{"compound": "shorted capacitor of polar (Pca21) Hf0.5Zr0.5O2 (001) on Ti-ended TiN(111) and under Ta(110)", "system": "8 cation planes thick, ordered alloy, rock-salt TiN and bcc Ta strained to fit the film, abrupt single-domain model, polarization counted from cubic fluorite", "method": "PBEsol on r²SCAN+rVV10 geometries", "remark": "not checked against measurements; such voltages were far off in lab checks, mostly with the wrong sign", "built-in bias from the top-minus-bottom electron barrier difference at zero electric displacement [V]": 0.59}